Computed values

Task: estimate the PBEsol result for a Co$_{2}$Pd(10$\bar{1}$0) slab (P$\bar{6}$2m, #189) (thickness t = 7.8 Å).
Answer: calculated band gap 0.00 eV